Calculated properties

We ran transition-state theory on rev-vdW-DF2//r2SCAN+rVV10 on the reaction Si-H* + SiH3Me → Si-SiH2Me* + H2 (SiH3Me = methylsilane) on silicon (100) surface, 2×1 dimer reconstruction, with one hydrogen atom on each dimer atom (cell footprint 1.18 nm², gas pressure set to 10 Pa) (remark: this method missed its lab check on sticking probabilities; with estimated vibrations) and found that its log10 of the net rate per site in s⁻¹, ignoring competing reactions (150 °C) is -22.2, its log10 of the net rate per site in s⁻¹, ignoring competing reactions (250 °C) is -17.7, its log10 of the net rate per site in s⁻¹, ignoring competing reactions (350 °C) is -14.5 and its log10 of the net rate per site in s⁻¹, ignoring competing reactions (450 °C) is -12.3.
We ran transition-state theory on HSE06-D3(BJ)//r2SCAN+rVV10 on the reaction [C6H5S]* + HfCl4 → Cl* + [C6H5S]HfCl3 at a full inhibitor layer of benzenethiol (bound by PhSH + NH2* → C6H5S* + NH3; 3.4 per nm²) on a-Si3N4 with 4.3 NH2/nm² and 4.3 NH/nm² (cell footprint 1.16 nm², gas pressure set to 10 Pa) (remark: not checked against measurements; its edge-sharing tetrahedra may be unusually reactive; one patch of a glass that a learned potential made; the slab has a lower form; with estimated vibrations) and found that its log10 of the net rate per site in s⁻¹, ignoring competing reactions (150 °C) is -21.1, its log10 of the net rate per site in s⁻¹, ignoring competing reactions (250 °C) is -17.5 and its log10 of the net rate per site in s⁻¹, ignoring competing reactions (350 °C) is -14.9.
We ran transition-state theory on optB88-vdW//r2SCAN+rVV10 on the reaction Ru(EtCp)(dmpd) → Ru(dmpd)* + EtCp* (Ru(EtCp)(dmpd) = (2,4-dimethylpentadienyl)(ethylcyclopentadienyl)ruthenium) at a full inhibitor layer of ethanol (bound by EtOH → C2H5O* + ½ H2; 6.7 per nm²), less one molecule per cell, on pristine TiN(100) (cell footprint 1.78 nm², gas pressure set to 10 Pa) (remark: not checked against measurements; a surface atom is drawn up, over an unknown barrier; from a constrained structure, not a true saddle; its electronic state is in doubt; the final products' energy is unknown; with estimated vibrations) and found that its log10 of the net rate per site in s⁻¹, ignoring competing reactions (150 °C) is -42.4, its log10 of the net rate per site in s⁻¹, ignoring competing reactions (250 °C) is -34.5 and its log10 of the net rate per site in s⁻¹, ignoring competing reactions (350 °C) is -29.1.
When the reaction Ru(tmm)(CO)3 → Ru(tmm)(CO)3* (between the inhibitors; Ru(tmm)(CO)3 = tricarbonyl(trimethylenemethane)ruthenium) at a full inhibitor layer of pivalic acid (bound by tBuCOOH → C5H9O2* + ½ H2; 3.8 per nm²), less one molecule per cell, on bare Ru(0001) (1.57 nm² cell, gas at 10 Pa) is calculated with transition-state theory on rev-vdW-DF2//r2SCAN+rVV10 (remark: not checked against measurements; from a constrained structure, not a true saddle; the inhibitors move aside, over an unknown barrier; the top may be a constrained point on the way into the layer; with estimated vibrations), the log10 of the net rate per site in s⁻¹, ignoring competing reactions (150 °C) is -6.6, the log10 of the net rate per site in s⁻¹, ignoring competing reactions (250 °C) is -5.7 and the log10 of the net rate per site in s⁻¹, ignoring competing reactions (350 °C) is -5.0.
We ran transition-state theory on HSE06-D3(BJ)//r2SCAN+rVV10 on the reaction O-H* + Ru(EtCp)2 → O-Ru(EtCp)* + EtCpH (Ru(EtCp)2 = bis(ethylcyclopentadienyl)ruthenium) at a full inhibitor layer of butanethiol (bound by BuSH + OH* → C4H9S* + H2O; 2.7 per nm²) on amorphous TiO2 with 4.1 OH per nm² (1.46 nm² cell, gas at 10 Pa) (remark: not checked against measurements; an unconfirmed saddle; one patch of a glass that a learned potential made; the separated products may be too high; with estimated vibrations) and found that its log10 of the net rate per site in s⁻¹, ignoring competing reactions (150 °C) is -23.3, its log10 of the net rate per site in s⁻¹, ignoring competing reactions (250 °C) is -19.2 and its log10 of the net rate per site in s⁻¹, ignoring competing reactions (350 °C) is -16.3.
When the reaction Hf(NMe2)4 → Hf(NMe2)3* + NMe2* (Hf(NMe2)4 = tetrakis(dimethylamido)hafnium) at a full inhibitor layer of pyrrole (bound by pyrrole → C4H4N* + ½ H2; 4.7 per nm²) on bare W(110) (1.48 nm² cell, gas at 10 Pa) is calculated with transition-state theory on optB88-vdW//r2SCAN+rVV10 (remark: not checked against measurements; from a constrained structure, not a true saddle; the final products' energy is unknown; with estimated vibrations), the log10 of the net rate per site in s⁻¹, ignoring competing reactions (150 °C) is -50.1, the log10 of the net rate per site in s⁻¹, ignoring competing reactions (250 °C) is -41.9 and the log10 of the net rate per site in s⁻¹, ignoring competing reactions (350 °C) is -36.3.
We ran transition-state theory on rev-vdW-DF2//r2SCAN+rVV10 on the reaction RuO4 → RuO3* + O* at a full inhibitor layer of acetic acid (bound by AcOH → C2H3O2* + ½ H2; 6.7 per nm²), less one molecule per cell, on pristine Cu(111) (cell footprint 1.48 nm², gas pressure set to 10 Pa) (remark: not checked against measurements; the inhibitors move aside, over an unknown barrier; the product can fall back, so it assumes a further step that takes 1 s; with estimated vibrations) and found that its log10 of the net rate per site in s⁻¹, ignoring competing reactions (150 °C) is -12.8, its log10 of the net rate per site in s⁻¹, ignoring competing reactions (250 °C) is -10.2 and its log10 of the net rate per site in s⁻¹, ignoring competing reactions (350 °C) is -9.0.
We ran transition-state theory on ωB97M-V//r2SCAN+rVV10 on the reaction Ru(cymene)(chd) → Ru(cymene)* + chd (Ru(cymene)(chd) = (1,3-cyclohexadiene)(p-cymene)ruthenium) on a-Al2O3 with an OH site density of 7.2 sites/nm² (cell footprint 1.11 nm², gas pressure set to 10 Pa) (remark: r2SCAN+rVV10 missed its lab check on sticking probabilities; a lower path may exist; crowded by its periodic images; includes a surface proton's move; one patch of a glass that a learned potential made; other bonds change too; the adsorbed product is no minimum; the products lie above the transition state; the saddle may be that of another motion; the slab has a lower form; with estimated vibrations) and found that its log10 of the net rate per site in s⁻¹, ignoring competing reactions (150 °C) is -30.2, its log10 of the net rate per site in s⁻¹, ignoring competing reactions (250 °C) is -23.6, its log10 of the net rate per site in s⁻¹, ignoring competing reactions (350 °C) is -19.9 and its log10 of the net rate per site in s⁻¹, ignoring competing reactions (450 °C) is -17.1.
When the reaction C5H7O2* + H2 → Hacac + H* at a full inhibitor layer of acetylacetone (enol) (bound by Hacac + OH* → C5H7O2* + H2O; 3.3 per nm²) on amorphous HfO2 with 6.7 OH per nm² (1.19 nm² cell, gas at 10 Pa) is calculated with transition-state theory on rev-vdW-DF2//r2SCAN+rVV10 (remark: r2SCAN+rVV10 missed its lab check on layers' densities and losses; a lower path may exist; no saddle was found; one patch of a glass that a learned potential made; the loss may only thin the layer), the log10 of the net rate per site in s⁻¹, ignoring competing reactions (150 °C) is -17.3, the log10 of the net rate per site in s⁻¹, ignoring competing reactions (250 °C) is -12.3, the log10 of the net rate per site in s⁻¹, ignoring competing reactions (350 °C) is -9.0 and the log10 of the net rate per site in s⁻¹, ignoring competing reactions (450 °C) is -6.5.
When the reaction [C4H12NSi]* + Ru(PhEt)(Et-chd) → [C4H12NSi]Ru(PhEt)* + Et-chd (Ru(PhEt)(Et-chd) = (1-ethyl-1,4-cyclohexadiene)(ethylbenzene)ruthenium) at a full inhibitor layer of bis(dimethylamino)dimethylsilane (bound by SiMe2(NMe2)2 + H* → SiC4H12N* + C2H7N; 2.1 per nm²) on a-SiO2 with an OH site density of 4.1 sites/nm² (cell footprint 1.45 nm², gas pressure set to 10 Pa) is calculated with transition-state theory on r2SCAN+rVV10 (remark: not checked against measurements; a spectator ligand has slipped on or left its metal; from a constrained structure, not a true saddle; one patch of a glass that a learned potential made; the separated products may be too high; the slab has a lower form; the true top may be higher; with estimated vibrations), the log10 of the net rate per site in s⁻¹, ignoring competing reactions (150 °C) is -35.1, the log10 of the net rate per site in s⁻¹, ignoring competing reactions (250 °C) is -28.8 and the log10 of the net rate per site in s⁻¹, ignoring competing reactions (350 °C) is -24.6.
When the reaction Mo(C6H6)2 → C12H11Mo* + H* (by C-H scission) at a full inhibitor layer of bis(dimethylamino)dimethylsilane (bound by SiMe2(NMe2)2 → SiC6H17N2* + ½ H2; 2.0 per nm²) on pristine Mo(110) (cell footprint 1.54 nm², gas pressure set to 10 Pa) is calculated with transition-state theory on optB88-vdW//r2SCAN+rVV10 (remark: not checked against measurements; a structure isn't fully relaxed; an unconfirmed saddle; assumes that the H is carried off; the inhibitors move aside, over an unknown barrier; with estimated vibrations), the log10 of the net rate per site in s⁻¹, ignoring competing reactions (150 °C) is -12.8, the log10 of the net rate per site in s⁻¹, ignoring competing reactions (250 °C) is -10.5 and the log10 of the net rate per site in s⁻¹, ignoring competing reactions (350 °C) is -8.9.
We ran transition-state theory on r2SCAN+rVV10 on the reaction O-H* + Ru(tmm)(CO)3 → O-Ru(CO)3(tmm·H)* (Ru(tmm)(CO)3 = tricarbonyl(trimethylenemethane)ruthenium) at a full inhibitor layer of (dimethylamino)trimethylsilane (bound by SiMe3(NMe2) + H* → SiC3H9* + C2H7N; 3.0 per nm²), less one molecule per cell, on m-ZrO2(-111) hydroxylated with 4.5 bridging OH nm⁻² (cell footprint 1.33 nm², gas pressure set to 10 Pa) (remark: not checked against measurements; the product can fall back, so it assumes a further step that takes 1 s; with estimated vibrations) and found that its log10 of the net rate per site in s⁻¹, ignoring competing reactions (150 °C) is -13.4, its log10 of the net rate per site in s⁻¹, ignoring competing reactions (250 °C) is -13.4 and its log10 of the net rate per site in s⁻¹, ignoring competing reactions (350 °C) is -13.4.
We ran transition-state theory on optB88-vdW//r2SCAN+rVV10 on the reaction Ru(dmpd)2 → C14H21Ru* + H* (by C-H scission; Ru(dmpd)2 = bis(2,4-dimethylpentadienyl)ruthenium) on amorphous WO3 slab with a surface OH density of 4.1 per nm², modeling the native oxide on tungsten (cell footprint 1.46 nm², gas pressure set to 10 Pa) (remark: r2SCAN+rVV10 missed its lab check on sticking probabilities; a higher saddle may lie on the way; a structure isn't fully relaxed; an unconfirmed saddle; an upper limit; one patch of a glass that a learned potential made; the product can fall back, so it assumes a further step that takes 1 s; with estimated vibrations) and found that its log10 of the net rate per site in s⁻¹, ignoring competing reactions (150 °C) is -18.6, its log10 of the net rate per site in s⁻¹, ignoring competing reactions (250 °C) is -17.2, its log10 of the net rate per site in s⁻¹, ignoring competing reactions (350 °C) is -16.6 and its log10 of the net rate per site in s⁻¹, ignoring competing reactions (450 °C) is -16.2.
We ran transition-state theory on HSE06-D3(BJ)//r2SCAN+rVV10 on the reaction Hf(NEtMe)4 → Hf(NEtMe)3* + NEtMe* (with further changes of bonds; Hf(NEtMe)4 = tetrakis(ethylmethylamido)hafnium) on OH-covered wurtzite CoO(0001) (5.7 bridging OH/nm²) as a model for the native oxide on Co (cell footprint 1.40 nm², gas pressure set to 10 Pa) (remark: r2SCAN+rVV10 missed its lab check on sticking probabilities; a higher saddle may lie on the way; includes a rearrangement of the surface; other bonds change too; the product can fall back, so it assumes a further step that takes 1 s; with estimated vibrations) and found that its log10 of the net rate per site in s⁻¹, ignoring competing reactions (150 °C) is 3.4, its log10 of the net rate per site in s⁻¹, ignoring competing reactions (250 °C) is 3.5, its log10 of the net rate per site in s⁻¹, ignoring competing reactions (350 °C) is 0.6 and its log10 of the net rate per site in s⁻¹, ignoring competing reactions (450 °C) is -2.2.
We ran transition-state theory on HSE06-D3(BJ)//r2SCAN+rVV10 on the reaction O-[C3H9Si]* + Ru(EtCp)2 → O-Ru(EtCp)* + [C3H9Si]EtCp (Ru(EtCp)2 = bis(ethylcyclopentadienyl)ruthenium) at a full inhibitor layer of (dimethylamino)trimethylsilane (bound by SiMe3(NMe2) + H* → SiC3H9* + C2H7N; 3.9 per nm²) on a-Ta2O5 with an OH site density of 4.7 sites/nm² (cell footprint 1.27 nm², gas pressure set to 10 Pa) (remark: not checked against measurements; crowded by its periodic images; from a constrained structure, not a true saddle; one patch of a glass that a learned potential made; the final products' energy is unknown; the slab has a lower form; with estimated vibrations) and found that its log10 of the net rate per site in s⁻¹, ignoring competing reactions (150 °C) is -72.8, its log10 of the net rate per site in s⁻¹, ignoring competing reactions (250 °C) is -59.4 and its log10 of the net rate per site in s⁻¹, ignoring competing reactions (350 °C) is -50.2.
When the reaction SiMe3(NMe2) → SiC5H15N(H)* (in which the surface's O-H bond parts, with what it took from the surface in brackets; SiMe3(NMe2) = (dimethylamino)trimethylsilane) on hydroxylated rutile SnO2(110), with 4.7 terminal OH and 4.7 bridging OH per nm² (cell footprint 1.29 nm², gas pressure set to 10 Pa) is calculated with transition-state theory on r2SCAN+rVV10 (remark: this method missed its lab check on sticking probabilities; a lower, reacted state exists; no saddle was found; sensitive to the slab's thickness; the product can fall back, so it assumes a further step that takes 1 s; with estimated vibrations), the log10 of the net rate per site in s⁻¹, ignoring competing reactions (150 °C) is -4.8, the log10 of the net rate per site in s⁻¹, ignoring competing reactions (250 °C) is -6.8, the log10 of the net rate per site in s⁻¹, ignoring competing reactions (350 °C) is -8.2 and the log10 of the net rate per site in s⁻¹, ignoring competing reactions (450 °C) is -9.2.
We ran transition-state theory on r2SCAN+rVV10 on the reaction Si-H* + BuSH → Si-SBu* + H2 (BuSH = butanethiol) on Si0.5Ge0.5(100)-(2×1):H (1 H per dimer atom) (cell footprint 1.22 nm², gas pressure set to 10 Pa) (remark: this method missed its lab check on sticking probabilities; one random arrangement of the alloy) and found that its log10 of the net rate per site in s⁻¹, ignoring competing reactions (150 °C) is -14.2, its log10 of the net rate per site in s⁻¹, ignoring competing reactions (250 °C) is -11.6, its log10 of the net rate per site in s⁻¹, ignoring competing reactions (350 °C) is -9.9 and its log10 of the net rate per site in s⁻¹, ignoring competing reactions (450 °C) is -8.5.